Simulation summary

With transition-state theory on rev-vdW-DF2 with r²SCAN+rVV10's prefactor, we obtain for a single Na adatom on Si(100)-(2×1), with one OH and one H on each dimer, and every OH on the same side of the row (remark: the same calculation in r2SCAN+rVV10 missed its lab check on barriers; a lower route may have been missed) a rate per path of hopping in the easiest direction (25 °C) of 17000 s⁻¹, a rate per path of hopping in the easiest direction (100 °C) of 810000 s⁻¹, a rate per path of hopping in the easiest direction (250 °C) of 6.5e+07 s⁻¹ and a rate per path of hopping in the easiest direction (400 °C) of 7.5e+08 s⁻¹.